Simulation summary

one Cu atom adsorbed on 4% biaxially tensile-strained free-standing monolayer h-BN with a single B vacancy, adsorbed state, 71-atom supercell of the sheet by HSE06+rVV10 on r2SCAN+rVV10 geometries -> top filled electronic level, measured from the vacuum level on the side where the atom sits -6.57 eV, lowest unoccupied molecular orbital (LUMO) energy with respect to the vacuum on the atom's side of the sheet -4.38 eV
W adatom on a free-standing 1H-WSe2 monolayer containing a single top-layer Se vacancy, landing site when arriving from above, periodic 80-atom sheet by HSE06+rVV10 on r2SCAN+rVV10 geometries -> top filled electronic level, measured from the vacuum level on the side where the atom sits -4.81 eV, lowest unoccupied molecular orbital (LUMO) energy with respect to the vacuum on the atom's side of the sheet -3.74 eV
lone gold adatom on suspended monolayer 1H-MoS2 with one oxygen dopant replacing an S atom of the upper face, landing site when arriving from above, periodic 81-atom sheet by r2SCAN+rVV10 -> top filled electronic level, measured from the vacuum level on the side where the atom sits -5.32 eV, lowest unoccupied molecular orbital (LUMO) energy with respect to the vacuum on the atom's side of the sheet -4.75 eV
In/1T-PtS2 monolayer with one upper-face S monovacancy (one In atom, no substrate), landing site when arriving from above, periodic 47-atom sheet by r2SCAN+rVV10 -> top filled electronic level, measured from the vacuum level on the side where the atom sits -5.49 eV, lowest unoccupied molecular orbital (LUMO) energy with respect to the vacuum on the atom's side of the sheet -4.93 eV
one V atom on free-standing monolayer h-BN with a single B vacancy whose 3 rim atoms are replaced by O, where it lands, in a periodic sheet of 71 atoms by HSE06+rVV10 on r2SCAN+rVV10 geometries -> top filled electronic level, measured from the vacuum level on the side where the atom sits -3.13 eV, lowest unoccupied molecular orbital (LUMO) energy with respect to the vacuum on the atom's side of the sheet -1.81 eV
one Hf atom on free-standing monolayer 1H-MoS2 with two neighbouring S vacancies in the upper face, where it lands from above, in a periodic sheet of 79 atoms by r2SCAN+rVV10 -> top filled electronic level, measured from the vacuum level on the side where the atom sits -5.55 eV, lowest unoccupied molecular orbital (LUMO) energy with respect to the vacuum on the atom's side of the sheet -4.59 eV
free-standing monolayer h-BN with a single N vacancy, supercell containing 71 atoms, periodic in-plane by HSE06+rVV10 on r2SCAN+rVV10 geometries -> highest filled level relative to the vacuum (upper face) -3.92 eV, lowest empty level relative to the vacuum (upper face) -2.13 eV
one Co atom on suspended single-layer 1H-MoSe2 containing one Mo vacancy, adsorbed state, 80-atom supercell of the sheet by HSE06+rVV10 on r2SCAN+rVV10 geometries -> top filled electronic level, measured from the vacuum level on the side where the atom sits -5.46 eV, lowest unoccupied molecular orbital (LUMO) energy with respect to the vacuum on the atom's side of the sheet -4.59 eV
one lead atom on an unsupported 1T-ZrS2 monolayer with two sulfur vacancies, one on each side, at the closest possible distance, adsorbed state, 46-atom supercell of the sheet by HSE06+rVV10 on r2SCAN+rVV10 geometries (remark: the spin state depends on the k-mesh) -> top filled electronic level, measured from the vacuum level on the side where the atom sits -4.99 eV, lowest unoccupied molecular orbital (LUMO) energy with respect to the vacuum on the atom's side of the sheet -4.66 eV
one Y atom on free-standing monolayer h-BN with a six-atom hole (one ring) whose 6 rim atoms each carry one H, where it lands, in a periodic sheet of 72 atoms by r2SCAN+rVV10 -> top filled electronic level, measured from the vacuum level on the side where the atom sits -3.36 eV, lowest unoccupied molecular orbital (LUMO) energy with respect to the vacuum on the atom's side of the sheet -2.11 eV